DFT results

Compound & Symmetry & System & Theory & Result \\
\hline
tetragonal AgCuInGaTe$_{4}$ & I$\bar{4}$ & temperature: 900, bands: hse06, carriers: holes, doping: 19 & AMSET without the carriers' screening of phonons (r2SCAN's bands fitted to HSE06's, with spin-orbit coupling) & polar optical phonon (POP) fraction of intrinsic hole scattering at 900 K 87 %; intrinsic hole–polar-phonon scattering rate at 900 K 65.2 per ps; AMSET electrical conductivity at 900 K for a hole concentration of 10¹⁹ cm⁻³ 61 S/cm; Seebeck coefficient calculated with AMSET at 900 K and a hole concentration of 10¹⁹ cm⁻³ 406 μV/K \\
triclinic ordered AgIn$_{0.5}$Ga$_{0.5}$TeSe & P1 & - & AMSET without the carriers' screening of phonons (r2SCAN's bands fitted to HSE06's, with spin-orbit coupling) & polar optical phonon (POP) fraction of intrinsic hole scattering at 900 K 90 %; ratio of the maximum p-type power factor along the best axis to the worst-axis power factor at the same carrier concentration (AMSET, 900 K) 1.4; peak thermoelectric power factor (PF) for holes along the most favorable axis calculated with AMSET at 900 K 14.8 μW/(cm K²); AMSET electrical conductivity at 900 K for a hole concentration of 10¹⁹ cm⁻³ 18 S/cm; μ$_{p}$ from AMSET at 900 K and 10¹⁹ holes/cm³ 11 cm²/Vs \\
cubic ZrAuGa & F$\bar{4}$3m & temperature: 900, bands: hse06, carriers: holes, doping: 19 & AMSET without the carriers' screening of phonons (r2SCAN's bands fitted to HSE06's, with spin-orbit coupling) & polar optical phonon (POP) fraction of intrinsic hole scattering at 900 K 66 %; intrinsic hole–polar-phonon scattering rate at 900 K 35.4 per ps; AMSET electrical conductivity at 900 K for a hole concentration of 10¹⁹ cm⁻³ 38 S/cm; Seebeck coefficient calculated with AMSET at 900 K and a hole concentration of 10¹⁹ cm⁻³ 397 μV/K \\
LiGa6Si & Cmc21 & - & AMSET without the carriers' screening of phonons (r2SCAN's bands fitted to HSE06's, with spin-orbit coupling) & polar optical phonon (POP) fraction of intrinsic hole scattering at 900 K 91 %; ratio of the maximum p-type power factor along the best axis to the worst-axis power factor at the same carrier concentration (AMSET, 900 K) 8.2; peak thermoelectric power factor (PF) for holes along the most favorable axis calculated with AMSET at 900 K 59.7 μW/(cm K²); AMSET electrical conductivity at 900 K for a hole concentration of 10¹⁹ cm⁻³ 64 S/cm; μ$_{p}$ from AMSET at 900 K and 10¹⁹ holes/cm³ 40 cm²/Vs \\
NbFeSb half-Heusler & - & - & AMSET without the carriers' screening of phonons (r2SCAN's bands fitted to HSE06's, with spin-orbit coupling) & polar optical phonon (POP) fraction of intrinsic hole scattering at 900 K 92 %; ratio of the maximum p-type power factor along the best axis to the worst-axis power factor at the same carrier concentration (AMSET, 900 K) 1.0; peak thermoelectric power factor (PF) for holes along the most favorable axis calculated with AMSET at 900 K 100.0 μW/(cm K²); AMSET electrical conductivity at 900 K for a hole concentration of 10¹⁹ cm⁻³ 25 S/cm; μ$_{p}$ from AMSET at 900 K and 10¹⁹ holes/cm³ 16 cm²/Vs \\
Ru2ZrSi & Fm-3m & temperature: 900, bands: hse06, carriers: holes, doping: 19 & AMSET without the carriers' screening of phonons (r2SCAN's bands fitted to HSE06's, with spin-orbit coupling) & polar optical phonon (POP) fraction of intrinsic hole scattering at 900 K 86 %; intrinsic hole–polar-phonon scattering rate at 900 K 51.5 per ps; Seebeck coefficient calculated with AMSET at 900 K and a hole concentration of 10¹⁹ cm⁻³ 317 μV/K \\
orthorhombic Mg$_{2}$HgS$_{3}$ & Fdd2 & - & AMSET without the carriers' screening of phonons (r2SCAN's bands fitted to HSE06's, with spin-orbit coupling) & polar optical phonon (POP) fraction of intrinsic hole scattering at 900 K 95 %; ratio of the maximum p-type power factor along the best axis to the worst-axis power factor at the same carrier concentration (AMSET, 900 K) 2.1; peak thermoelectric power factor (PF) for holes along the most favorable axis calculated with AMSET at 900 K 4.3 μW/(cm K²); AMSET electrical conductivity at 900 K for a hole concentration of 10¹⁹ cm⁻³ 1 S/cm; μ$_{p}$ from AMSET at 900 K and 10¹⁹ holes/cm³ 1 cm²/Vs \\
orthorhombic CsGaP$_{2}$ & P2$_{1}$2$_{1}$2$_{1}$ & - & AMSET without the carriers' screening of phonons (r2SCAN's bands fitted to HSE06's, with spin-orbit coupling) & polar optical phonon (POP) fraction of intrinsic hole scattering at 900 K 86 %; ratio of the maximum p-type power factor along the best axis to the worst-axis power factor at the same carrier concentration (AMSET, 900 K) 11.7; peak thermoelectric power factor (PF) for holes along the most favorable axis calculated with AMSET at 900 K 16.0 μW/(cm K²); AMSET electrical conductivity at 900 K for a hole concentration of 10¹⁹ cm⁻³ 2 S/cm; μ$_{p}$ from AMSET at 900 K and 10¹⁹ holes/cm³ 1 cm²/Vs \\
orthorhombic Bi$_{2}$SeS$_{2}$ & Pnma & - & AMSET without the carriers' screening of phonons (r2SCAN's bands fitted to HSE06's, with spin-orbit coupling) & polar optical phonon (POP) fraction of intrinsic hole scattering at 900 K 94 %; ratio of the maximum p-type power factor along the best axis to the worst-axis power factor at the same carrier concentration (AMSET, 900 K) 3.9; peak thermoelectric power factor (PF) for holes along the most favorable axis calculated with AMSET at 900 K 7.4 μW/(cm K²); AMSET electrical conductivity at 900 K for a hole concentration of 10¹⁹ cm⁻³ 2 S/cm; μ$_{p}$ from AMSET at 900 K and 10¹⁹ holes/cm³ 1 cm²/Vs \\
rhombohedral InSbTeSe$_{2}$ & R3m & temperature: 900, bands: hse06, carriers: holes, doping: 19 & AMSET without the carriers' screening of phonons (r2SCAN's bands fitted to HSE06's, with spin-orbit coupling) & polar optical phonon (POP) fraction of intrinsic hole scattering at 900 K 86 %; intrinsic hole–polar-phonon scattering rate at 900 K 234.9 per ps; Seebeck coefficient calculated with AMSET at 900 K and a hole concentration of 10¹⁹ cm⁻³ 378 μV/K \\
tetragonal Ag$_{3}$AuIn$_{2}$Ga$_{2}$Te$_{8}$ & P$\bar{4}$ & - & AMSET without the carriers' screening of phonons (r2SCAN's bands fitted to HSE06's, with spin-orbit coupling) & polar optical phonon (POP) fraction of intrinsic hole scattering at 900 K 90 %; ratio of the maximum p-type power factor along the best axis to the worst-axis power factor at the same carrier concentration (AMSET, 900 K) 1.3; peak thermoelectric power factor (PF) for holes along the most favorable axis calculated with AMSET at 900 K 17.9 μW/(cm K²); AMSET electrical conductivity at 900 K for a hole concentration of 10¹⁹ cm⁻³ 42 S/cm; μ$_{p}$ from AMSET at 900 K and 10¹⁹ holes/cm³ 26 cm²/Vs \\
orthorhombic Cd$_{2}$ZnSe$_{3}$ & Imm2 & - & AMSET without the carriers' screening of phonons (r2SCAN's bands fitted to HSE06's, with spin-orbit coupling) & polar optical phonon (POP) fraction of intrinsic hole scattering at 900 K 94 %; ratio of the maximum p-type power factor along the best axis to the worst-axis power factor at the same carrier concentration (AMSET, 900 K) 1.3; peak thermoelectric power factor (PF) for holes along the most favorable axis calculated with AMSET at 900 K 15.0 μW/(cm K²); AMSET electrical conductivity at 900 K for a hole concentration of 10¹⁹ cm⁻³ 11 S/cm; μ$_{p}$ from AMSET at 900 K and 10¹⁹ holes/cm³ 7 cm²/Vs \\
Ag2BeGeO4 & I-4 & - & AMSET without the carriers' screening of phonons (r2SCAN's bands fitted to HSE06's, with spin-orbit coupling) & polar optical phonon (POP) fraction of intrinsic hole scattering at 900 K 91 %; ratio of the maximum p-type power factor along the best axis to the worst-axis power factor at the same carrier concentration (AMSET, 900 K) 5.4; peak thermoelectric power factor (PF) for holes along the most favorable axis calculated with AMSET at 900 K 2.6 μW/(cm K²); AMSET electrical conductivity at 900 K for a hole concentration of 10¹⁹ cm⁻³ 0.00 S/cm; μ$_{p}$ from AMSET at 900 K and 10¹⁹ holes/cm³ 0.0 cm²/Vs \\
monoclinic ZnTeO$_{4}$ & P2/c & - & AMSET without the carriers' screening of phonons (r2SCAN's bands fitted to HSE06's, with spin-orbit coupling) & polar optical phonon (POP) fraction of intrinsic hole scattering at 900 K 98 %; ratio of the maximum p-type power factor along the best axis to the worst-axis power factor at the same carrier concentration (AMSET, 900 K) 2.5; peak thermoelectric power factor (PF) for holes along the most favorable axis calculated with AMSET at 900 K 3.1 μW/(cm K²); AMSET electrical conductivity at 900 K for a hole concentration of 10¹⁹ cm⁻³ 0.00 S/cm; μ$_{p}$ from AMSET at 900 K and 10¹⁹ holes/cm³ 0.0 cm²/Vs \\
chalcopyrite AgInTe$_{2}$ & - & temperature: 900, bands: hse06, carriers: holes, doping: 19 & AMSET without the carriers' screening of phonons (r2SCAN's bands fitted to HSE06's, with spin-orbit coupling) & polar optical phonon (POP) fraction of intrinsic hole scattering at 900 K 86 %; intrinsic hole–polar-phonon scattering rate at 900 K 93.5 per ps; AMSET electrical conductivity at 900 K for a hole concentration of 10¹⁹ cm⁻³ 41 S/cm; Seebeck coefficient calculated with AMSET at 900 K and a hole concentration of 10¹⁹ cm⁻³ 409 μV/K \\
cubic Ru$_{2}$HfSi & Fm$\bar{3}$m & temperature: 900, bands: hse06, carriers: holes, doping: 19 & AMSET without the carriers' screening of phonons (r2SCAN's bands fitted to HSE06's, with spin-orbit coupling) & polar optical phonon (POP) fraction of intrinsic hole scattering at 900 K 86 %; intrinsic hole–polar-phonon scattering rate at 900 K 49.3 per ps; AMSET electrical conductivity at 900 K for a hole concentration of 10¹⁹ cm⁻³ 213 S/cm; Seebeck coefficient calculated with AMSET at 900 K and a hole concentration of 10¹⁹ cm⁻³ 310 μV/K \\